tetragonal (P42/nmc) Hf₀.₅Zr₀.₅O₂ co-doped with Al on 12.5% and Ce on 6.25% of the cation sites, with compensating vacancies on 3.12% of the O sites, stress-free, one quasi-random Hf13Zr13Al4Ce2O62 cell by HSE06 (remark: the same calculation in r2SCAN+rVV10 missed its lab check; the tetragonal cell is distorted, and is tetragonal only on average) => mean static dielectric constant at fixed strain 26.0, lowest principal low-frequency permittivity at constant strain, electronic plus ionic 20.8, intermediate principal low-frequency dielectric constant at constant strain, ionic plus electronic 26.4, maximum principal value of the clamped static dielectric tensor (constant strain) 30.9
borosilicate glass with four B to 15 Si (modelled as Si30B8O72), reaction Si-O + HF → Si-F + H-O of one molecule with one Si-O bond, at one 1.63 Å bond picked as typical, with the attacked Si bonded to 4 O, and the leaving O to 2 Si at an angle of 124° to the bond by rev-vdW-DF2 on r²SCAN+rVV10 geometries (remark: the same calculation in r2SCAN+rVV10 missed its lab check on reaction energies; the glass is a bond-switching model) => reaction energy relative to the gas-phase molecule and the pristine glass (negative = exothermic) -0.01 eV
gas-phase OH⁺ formation via e⁻ + TiCl(OH) → TiCl + OH⁺ + 2e⁻ by PBE0-D3(BJ)//ωB97X-D3(BJ) (remark: not checked against measurements) => 0 K thermochemical limit for the reaction 18.06 eV
amorphous InGaZnO4, O atom (neighbours Ga at 1.80 Å (which has 4 O), Zn at 1.86 Å (4 O), Zn at 1.94 Å (4 O); 2.52 Å from the defect) at an O vacancy (charge +2; the missing O was bonded to 1 In, 1 Ga and 1 Zn; nearest metals In at 1.7 Å, Zn at 2.1 Å, Zn at 3.0 Å, Ga at 3.1 Å and Ga at 3.4 Å) by HSE06 ΔSCF on r²SCAN geometries (remark: not checked against measurements; a learned potential made the glass; includes a lasting rearrangement of the glass; without the cell's charged background, about 0.2 eV higher per unit of positive charge) => core-electron binding energy shift ΔCEBE of O 1s from the O mean in the defect-free film -0.06 eV
gas-phase dissociative electron attachment e⁻ + AlCl(NHMe) → AlCl + NHMe⁻ by r²SCAN-D4//ωB97X-D3(BJ) (remark: not checked against measurements) => 0 K thermochemical limit for the reaction 2.05 eV
a vacancy of O at the 180° domain wall on (110) in polar orthorhombic (Pca21) Hf0.5Zr0.5O2, with the tetragonal pattern reversed and the polar layers in register, cations ordered in planes that alternate along c, charge +2, defect at (0.25, 0.75, 0.25) of the non-polar parent's cell, 3-fold O site, one defect per 74 Å² of wall by PBEsol on r²SCAN+rVV10 geometries (remark: not checked against measurements; uncorrected for its images' field, which can attract the wall) => trapping energy of the defect at the domain wall, positive if attractive 0.766 eV, absolute energy difference between the two domains 0.000 eV
bare InP(110) surface, Cl atom (in ClMoO2; bonded to Mo) of the adsorbed product of the step MoO2Cl2 → MoO2Cl* + Cl*, coverage 0.68 per nm² by HSE06 ΔSCF on r²SCAN+rVV10 geometries (remark: its lab check passed, but had no case like this; the product may have lower forms; less sure, as electrons probably drifted into a level that the hole pulls down) => Cl 2p3/2 core-level binding energy (CLBE, from the surface's pre-adsorption vacuum level, aligned to one measured peak) 204.43 eV
Si (001) (2×1 phase, H-capped elsewhere), band of the Si-Cl stretch of Cl bonded to Si (mixed with the motion of the slab's own bonds; one mode per cell) at the reacting site before the step Cl* + H* → HCl(g) (with one atom from each of two neighbouring top atoms that aren't dimerised (SiH-Cl and GeH-H); each site atom also has an outer H), 2.4 nm² cell by PBEsol (remark: not checked against measurements; rough, from few k-points) => per-cell infrared absorption intensity summed over x and y in the surface plane 8.6 km/mol
hexagonal Co (No. 194), freestanding 1.19-nm-thick (0001)-oriented thin film, 6 atomic layers by r²SCAN on rescaled PBEsol geometries (remark: a lower magnetic state may have been missed) => density of states at the Fermi level 0.438 states/(eV atom)
GaAl7N8 (Cm), C on N's site, an ordered alloy, on the 2a site with 3 Al + 1 Ga neighbours at a mean 1.91 Å by HSE06 (remark: this charge state isn't settled) => dNN(C–N) at q = +4 1.19 Å, C off-site displacement, q = +4 2.15 Å, dNN(C–Al) at q = +1 1.97 Å, C off-site displacement, q = +1 0.07 Å, dNN(C–Al) at q = 0 1.94 Å, C off-site displacement, q = 0 0.04 Å
pristine Rh(111), surface Rh atom (bonded to H and 9 Rh; level with the adsorbate-free surface's top heavy atom; one of 4 alike) beside reacted SiH3 (split into SiH (on Rh) and 2 × H (on Rh)), coverage 1.01 per nm² by r²SCAN on r²SCAN+rVV10 geometries (remark: other products may be lower) => Rh Bader charge (ground state) 0.00 e, final-state Bader charge of Rh, including the core-hole charge -0.12 e
removal of one neutral bromine atom from a free, rearranged NiOBr⁺ ion to leave NiO⁺ by ωB97M-V//ωB97X-D3(BJ) (remark: not checked against measurements) => fragmentation energy at 0 K 2.21 eV